According to r2SCAN+rVV10, orthorhombic CsTiBr4 (Cmcm, No. 63) has a D_calc of 4.06 g/cc, a signed distance to the hull of all other phases (positive above) of 106 meV per atom and an atomization energy per atom of 3.54 eV atom⁻¹.

According to r2SCAN meta-GGA, tetragonal SrFe2As2 (I4/mmm, No. 139) has a D_calc of 5.80 g/cc, a signed distance to the hull of all other phases (positive above) of -77 meV per atom, an atomization energy per atom of 4.02 eV atom⁻¹ and a Fermi-level density of states of 0.08 per eV per atom. When it is measured, the density is 6.098 g/cm³ (ThCr2Si2 type, single crystal, 250 K, single-crystal x-ray diffraction).

At the r2SCAN meta-GGA level, tetragonal Bi2ZnO6 (P4_2/mnm, No. 136) shows a D_calc of 8.35 g/cc, a signed distance to the hull of all other phases (positive above) of 48 meV per atom, an atomization energy per atom of 3.62 eV atom⁻¹ and a Fermi-level density of states of 0.04 per eV per atom.

At the r2SCAN meta-GGA level, CsLiAuSCl (Pnma) shows a D_calc of 4.17 g/cc, a signed distance to the hull of all other phases (positive above) of 80 meV per atom and an atomization energy per atom of 3.32 eV atom⁻¹.

According to r2SCAN meta-GGA, orthorhombic PbZrS3 (Pnma, No. 62) has a D_calc of 5.32 g/cc, a signed distance to the hull of all other phases (positive above) of -17 meV per atom and an atomization energy per atom of 4.83 eV atom⁻¹.

According to r2SCAN meta-GGA, tetragonal KBaTa2O6 (P4/mmm, No. 123) has a D_calc of 7.96 g/cc, a signed distance to the hull of all other phases (positive above) of 2 meV per atom, an atomization energy per atom of 6.65 eV atom⁻¹ and a Fermi-level density of states of 0.18 per eV per atom.

At the r2SCAN meta-GGA level, orthorhombic BaLu2MgO5 (Immm, No. 71) shows a D_calc of 8.26 g/cc, a signed distance to the hull of all other phases (positive above) of 34 meV per atom and an atomization energy per atom of 6.37 eV atom⁻¹.

According to DFT (PBE), trigonal CdAs2O6 (P-31m, No. 162) has a D_calc of 5.71 g/cc, a signed distance to the hull of all other phases (positive above) of -59 meV per atom and an atomization energy per atom of 4.04 eV atom⁻¹.

At the r2SCAN+U level, monoclinic K2FeVO5 (C2, No. 5) shows a D_calc of 2.79 g/cc and a signed distance to the hull of all other phases (positive above) of 68 meV per atom.

At the r2SCAN meta-GGA level, monoclinic PbTi3O7 (P2_1/m, No. 11) shows a D_calc of 5.74 g/cc, a signed distance to the hull of all other phases (positive above) of -8 meV per atom and an atomization energy per atom of 6.32 eV atom⁻¹. Experiment gives PbTi3O7 (P21/m) a density of 5790 kg/m³ (monoclinic).

At the r2SCAN meta-GGA level, orthorhombic ordered Ba0.5Sr0.5MnAs2 (Pmn2_1, No. 31) shows a D_calc of 5.36 g/cc, a signed distance to the hull of all other phases (positive above) of 15 meV per atom, an atomization energy per atom of 3.67 eV atom⁻¹ and a Fermi-level density of states of 0.05 per eV per atom.

At the r2SCAN meta-GGA level, orthorhombic MoGaB (Cmcm, No. 63) shows a D_calc of 8.42 g/cc, a signed distance to the hull of all other phases (positive above) of 43 meV per atom, an atomization energy per atom of 5.20 eV atom⁻¹ and a Fermi-level density of states of 0.23 per eV per atom.